Simulation summary

crystal & system & method & remark & result \\
\hline
amorphous In-Ga-Zn oxide (In:Ga:Zn = 2:1:3) & O atom (bonded to 1 In, 1 Ga and 2 Zn at 1.98 to 2.18 Å), defect-free, quenched sample 6 & r2SCAN & such values missed their lab check; a learned potential made the glass & ¹⁷O NMR quadrupolar coupling parameter C_Q 4.37 MHz; asymmetry parameter of the nuclear quadrupole interaction 0.43 \\
In-Ga-Zn oxide (amorphous, 1:4:1 metal atomic ratio) & O atom (bonded to 2 In and 2 Ga; 3.51 Å from the defect) at interstitial H (charge -1; as a hydroxyl; nearest metals Ga at 2.3 Å, Ga at 2.5 Å, Ga at 2.5 Å, Ga at 2.6 Å and Ga at 2.7 Å) & LAK on r2SCAN geometries & such values missed their lab check; a learned potential made the glass; it may ionize in a larger cell; metals trap two of the electrons, and in HSE06 such forms are almost never as stable as charge +1 & ¹⁷O NMR quadrupolar coupling parameter C_Q -1.36 MHz \\